Calculated properties

aluminum arsenide (AlAs) (space group F-43m, #216), substitutional Si on the As site at the Al-core 90° Shockley partial, Burgers vector 1/6⟨112⟩, line along ⟨110⟩, glide plane (111), core structure: glide set, with the double-period reconstruction, one defect per 16.1 Å of line / r2SCAN (remark: this method missed its lab check in Si; includes the potential of a charged line, which depends on the cell) / binding energy to the dislocation (positive if they attract, Fermi level at mid-gap, charge +1 at the core and -1 in the bulk) 0.67 eV / binding energy to the dislocation (positive if they attract, charge -1) 0.07 eV
SiC (space group F-43m), Mg on Si's site at the perfect screw dislocation, Burgers vector 1/2⟨110⟩, line along ⟨110⟩, core structure: glide set, reconstructed with a double period, one defect per 12.3 Å of line / r2SCAN (remark: this method missed its lab check in Si) / binding energy to the dislocation (positive if they attract, Fermi level at mid-gap, charge 0 at the core and -1 in the bulk) 1.89 eV / binding energy to the dislocation (positive if they attract, charge 0) 2.22 eV / binding energy to the dislocation (positive if they attract, charge -1) 1.85 eV / binding energy to the dislocation (positive if they attract, charge -2) 1.27 eV
silicon (Si) (space group Fd-3m, #227), Ge_i at the core of the undissociated screw dislocation, Burgers vector 1/2⟨110⟩, line along ⟨110⟩, core structure: glide set, reconstructed with a double period, one defect per 15.4 Å of line / dielectric-dependent r²SCAN hybrid on r²SCAN geometries (remark: the same calculation in r2SCAN missed its lab check) / binding energy to the dislocation (positive if they attract, Fermi level at mid-gap, charge 0 at the core and +2 in the bulk) 2.84 eV
indium phosphide (InP) (space group F-43m, #216), substitutional Se on the P site at the P-core 90° Shockley partial, Burgers vector 1/6⟨112⟩, line along ⟨110⟩, glide plane (111), core structure: glide set, with the double-period reconstruction, one defect per 16.7 Å of line / r2SCAN (remark: this method missed its lab check in Si; only the best place tried, as it's hardly bound or is repelled; includes the potential of a charged line, which depends on the cell) / binding energy to the dislocation (positive if they attract, charge +1) -0.14 eV
GaP (space group F-43m), As on Ga's site at the P core of the Lomer edge dislocation, Burgers vector 1/2⟨110⟩, line along ⟨110⟩, glide plane (001), core structure: 5/7 ring, one defect per 15.4 Å of line / HSE06 on r²SCAN geometries (remark: the same calculation in r2SCAN missed its lab check in Si; may be much too strong, as the cell's other dislocations add to the shear; the crystal between the cell's cores is strongly sheared) / binding energy to the dislocation (positive if they attract, Fermi level 0.37 eV above the valence band) 0.18 eV / binding energy to the dislocation (positive if they attract, Fermi level 1.59 eV above the valence band) 1.39 eV
gallium nitride (GaN) (space group P6$_3$mc, #186), Cd_Ga at an (a+c)-type threading mixed dislocation, b = (1/3)⟨11-23⟩, u = [0001], gliding on (1-100), lowest-energy core of those found, linear defect density 1/(10.4 Å) / dielectric-dependent r²SCAN hybrid on r²SCAN geometries (remark: the same calculation in r2SCAN missed its lab check in Si; may not be converged with the cell's size) / binding energy to the dislocation (positive if they attract, charge -1) 1.94 eV
Ag (space group Fm-3m), Ni on Ag's site at the 1/2⟨110⟩ edge dislocation, Burgers vector 1/2⟨110⟩, line along ⟨112⟩, glide plane (111), one defect per 9.9 Å of line / PBEsol (remark: the same calculation in r2SCAN missed its lab check) / binding energy to the dislocation (positive if they attract) 0.17 eV
GaAs (space group F-43m), interstitial Ni at the Ga core of the perfect 60° dislocation, Burgers vector 1/2⟨110⟩, line along ⟨110⟩, glide plane (111), core structure: glide set, with a 5/7 ring and a single period, one defect per 16.0 Å of line / HSE06 on r²SCAN geometries (remark: the same calculation in r2SCAN missed its lab check in Si) / binding energy to the dislocation (positive if they attract, Fermi level 0.17 eV above the valence band) 0.34 eV / binding energy to the dislocation (positive if they attract, Fermi level 1.08 eV above the valence band) 0.89 eV